First-principles data

Within transition-state theory on rev-vdW-DF2//r2SCAN+rVV10, the reaction Mo(cht)(CO)3 → Mo(cht)(CO)2* + CO* (Mo(cht)(CO)3 = tricarbonyl(cycloheptatriene)molybdenum) on bare Mo(110) surface (1.12 nm² cell, gas at 10 Pa) (remark: this method missed its lab check on sticking probabilities; a higher saddle may lie on the way; the adsorbed molecule has a nearly broken bond) is found to have an activation energy of the reaction from the adsorbed state, from the local Arrhenius slope at 250 °C of 0.49 eV, a log10 k_fwd (k_fwd in s⁻¹, adsorbed reactant) at 250 °C of 7.7 and a log10(r_fwd / s⁻¹) per site at 250 °C, reverse reaction neglected of 4.1.